Simulation summary

Sn(110) on a MoB(001) substrate by r²SCAN+rVV10 -> ideal work of separation (W_sep) 2.03 J/m^2, shortest interatomic distance across the interface 2.33 Å, junction contact potential -0.104 eV
Pm-3m LaB6(111) on R-3m Sb2Te3(0001) by r²SCAN+rVV10 -> shortest interatomic distance across the interface 2.73 Å, interfacial dipole -0.233 eV
SbI₃(0001) covered by Au(111) by r²SCAN+rVV10 with HSE06 band edges (remark: this method failed a lab check: a barrier's change between two metals on one substrate) -> n-type barrier height 0.605 eV, p-type barrier height 1.58 eV
RuAl(110) on a KTbS₂(101̄4) substrate by r²SCAN+rVV10 (remark: this method failed a lab check: work of separation) -> ideal work of separation (W_sep) 1.45 J/m^2